Simulation summary

With optB88-vdW, we obtain for Hf2TaPtS8 (P3m1) a mean atomic volume of 21.0 Å3/atom.

Calculations on Hf2PtS6 (R-3) with r2SCAN+D3(BJ) yield a density ρ of 6.463 g cm⁻³, an average nearest-neighbor distance of 2.448 Å, a length of lattice vector a of 6.116 Å, a c of 17.71 Å and an average distance from the S site to its 3 nearest neighbors of 2.495 Å.

Calculations on LiMgPtBi (F-43m) (on the lattice of LiMgPtSb) with PBEsol yield an incompressibility of 116 GPa.

Calculations on V2W2S7Te (P3m1) with r2SCAN+D3(BJ) yield an E_f of -0.93 eV per atom.

With PBEsol, we obtain for CrIr7 (Fm-3m) (under biaxial strain of +3% in the (111) plane, other dimensions fixed) an average DOS within approximately ±0.2 eV of the Fermi level of 0.934 states/eV per atom, a spin polarization near E_F of 16.57 %, a largest on-site spin moment of 2.154 μB, a magneto-crystalline anisotropy energy (MAE) per volume (positive values favour an easy axis) of 0.157 MJ/m³, an orbital magnetic moment of the most magnetic element of 0.095 μB and a strain-induced change in total energy of 61.60 meV/atom.

Calculations on Y3ZrRh4 (P4/mmm) (biaxially strained by -1% in the (001) plane) with PBEsol yield a mean atomic volume of 18.7 Å3/atom.

With GW (G₀W₀@PBEsol), we obtain for Ga2SeS (R3m) a theoretical VBM–CBM gap of 2.22 eV.

With SG4, we obtain for Hf2TiNi4Ge4 (Immm) a mean atomic volume of 14.2 Å3/atom.

Calculations on TiIn3C3 (P6_3/mmc) with PBEsol+DMFT yield a maximum long-time d-shell magnetic moment in the paramagnetic phase of 0.277 μB, a max. d-shell μ_inst of 1.539 μB and an effective mass enhancement of 1.183.

With rSCAN, we obtain for Sc2S2Te (Immm) (remark: doubtful: it includes the strain energy of another functional's geometry) an E_f of -1.93 eV per atom.

Calculations on Al2Te3 (I4_1md) with PBEsol yield a Debye temperature Θ_D from the average sound velocity of 160.2 K.

With HSE12s, we obtain for Rh5Cu2 (Immm) (+2.4% axial strain in the [001] direction) a theoretical VBM–CBM gap of 0.00 eV.

With MVS, we obtain for HfV2Te4 (Cm) a largest on-site spin moment of 2.575 μB.

Calculations on Na3K3Zn2NiO6 (P31m) with r2SCAN yield a net magnetization of 0.21 μ_B/atom.

Calculations on WSnS3Se (Pm) with r2SCAN yield an average DOS within approximately ±0.2 eV of the Fermi level of 0.230 states/eV per atom.

With r2SCAN, we obtain for In3Ga2P2As3 (R3m) an E_f of -0.38 eV per atom.